First-principles data

Within HISS, a Sr2BaO3(100) slab in Immm (5.5 Å thick) is found to have a theoretical energy band gap of 2.49 eV. Within HISS, a Bi3Ba(111) slab in Pm-3m (11.7 Å thick) is found to have a theoretical energy band gap of 0.00 eV. Within DFT-HSE06, an Ir5MoTi4(101) slab in P4/mmm (8.5 Å thick) is found to have a theoretical energy band gap of 0.00 eV. an ordered Hf0.8Ti0.2N(001) slab in I4/m (4.5 Å thick) was studied in DFT-HSE06, where its theoretical energy band gap equals 0.00 eV. CuAuCaGe2 in I-4m2 was studied in r²SCAN+SOC, where its theoretical energy band gap equals 0.00 eV. The (101) surface of BaSr2Sc2O6 in I4/mmm (12.0 Å film) was studied in DFT-HSE06, where its theoretical energy band gap equals 3.98 eV. a Ga2In3AsSb4(100) slab in Imm2 (8.9 Å thick) was studied in DFT-r2SCAN, where its theoretical energy band gap equals 0.76 eV. HfZr2TiS4O4 in C2 was studied in GW (G₀W₀@r²SCAN), where its theoretical energy band gap equals 1.67 eV. Within DFT-HSE06, an ordered Mg0.5Hg0.5Se(110) slab in I-42d (10.6 Å thick) is found to have a theoretical energy band gap of 2.22 eV. a Pt3Si(110) slab in C2/m (9.1 Å thick) was studied in DFT-HSE06, where its theoretical energy band gap equals 0.00 eV. Within DFT-HSE06, an ordered Bi2Se0.5Te2.5(010) slab in C2/m (8.7 Å thick) is found to have a theoretical energy band gap of 0.56 eV. NiSe in P63/m was studied in PBEsol+DMFT, where its theoretical energy band gap equals 0.00 eV.